We ran DFT-LDA on Mn_{Mg} (13-fold site) in tetragonal Ag2RhMg3 (No. 123) (1 of 12 replaced) (remark: doubtful: it includes the strain energy of another functional's geometry) and found that its substitution energy is 1.39 eV. When Ga_{Pt} in rhombohedral PtCoSr3O6 (No. 167) (1 of 4 replaced) is calculated with DFT (PBEsol) (remark: doubtful: the run may have ended in a false, metastable or unconverged electronic or spin state), the substitution energy is -3.29 eV.